Crystal & Space group & Theory & Remark & Result \\
\hline
Li2V3AlC28S8 & R-3, #148 & r²SCAN & the magnetic order is undecided & largest atomic moment 1.24 μB; magnetisation 0.09 T; size of the spin polarisation at Fermi level 76 %; lead of parallel spins over the best other order 0.0 meV per magnetic atom \\
Fe4Os & I4/mmm, #139 & r²SCAN & - & energy of formation 0.03 eV per atom \\